First-principles data

## H3PO4 attack on cyclic SiF2O(SiH2O) (a molecular model of strained SiO2) in aqueous solution with cleavage of the Si–O bond at SiF2-O, 1 M etchant, 3 more waters treated explicitly, associative channel
LC-ωPBE-D3(BJ)/SMD//B3LYP-D4 results
remark: this method missed its lab check
Gibbs free energy change from the separated reactants to the fourth intermediate (an adduct) at 25 °C: -27.0 kJ mol⁻¹
free-energy difference at 25 °C (fifth transition state, with Si–O cleavage, minus separated reactants): -20.2 kJ mol⁻¹
product-complex free energy at 25 °C, referenced to the free reactants: -99.5 kJ mol⁻¹